Simulation summary

Tl2VF5 (C2/c)
functional: r2SCAN+U
E_f: -2.61 eV atom⁻¹

BaAg2SiTe3Se (Cm)
functional: r2SCAN+rVV10
E_f: -0.68 eV atom⁻¹

V2CrFe (P4/mmm)
functional: r2SCAN
E_f: -0.08 eV atom⁻¹

Rb2AcUSe4 (P2/m)
functional: r2SCAN+rVV10
E_f: -1.84 eV atom⁻¹

LaMg3Sn2 (C2/m)
functional: r2SCAN
E_f: -0.42 eV atom⁻¹

ScHfCo2Al4 (Amm2)
functional: r2SCAN
E_f: -0.51 eV atom⁻¹

CaZn2GaAl (I-4m2)
functional: r2SCAN
E_f: -0.36 eV atom⁻¹

C38H34N6O2 (P-1)
functional: r2SCAN+rVV10
E_f: -0.01 eV atom⁻¹